hexagonal NbMoS₄ in #187 (uniaxially strained by +1% along [1-100]) was studied in PBE+D3(BJ), where its DOS within ~0.2 eV of EF equals 0.432 states/eV per atom.
trigonal InGa₂PSb₂ in #156 (fixed InGa₂PAs₂ cell) was studied in DFT (PBEsol), where its DOS within ~0.2 eV of EF equals 0.116 states/eV per atom.
tetragonal W₄BSe in #119 (fixed W₄BS cell) was studied in r2SCAN+rVV10, where its DOS within ~0.2 eV of EF equals 0.731 states/eV per atom.
Within DFT (PBE), cubic VPtSi in #216 is found to have a DOS within ~0.2 eV of EF of 0.797 states/eV per atom, a near-EF spin polarization of 98.79 % and a highest spin moment of any atom of 1.039 μB.
monoclinic Si₄C₃Ge in #8 (shear strain of +2.4% between the [100] and [010] directions) was studied in DFT (PBE), where its DOS within ~0.2 eV of EF equals 0.140 states/eV per atom, its E_strained − E_unstrained equals 2.249 meV per atom and its τ_shear equals 2.282 GPa.
Within DFT (PBE), tetragonal CdSnSSe in #123 (fixed PbSnSSe cell) is found to have a DOS within ~0.2 eV of EF of 0.186 states/eV per atom and a mean magnitude of the group velocity on the Fermi surface of 6.482 10⁵ m/s.
γ′-Pt₃Al (+1.6% biaxial strain parallel to (001), zero out-of-plane strain) was studied in DFT (PBEsol), where its DOS within ~0.2 eV of EF equals 0.707 states/eV per atom, its mean magnitude of the group velocity on the Fermi surface equals 3.751 10⁵ m/s, its E_strained − E_unstrained equals 11.94 meV per atom and its ⟨σ∥⟩ (tension positive) equals 8.033 GPa.
Within WC, tetragonal BaPd₂Ge₂ in #139 (at p = 8 GPa) is found to have a DOS within ~0.2 eV of EF of 0.742 states/eV per atom.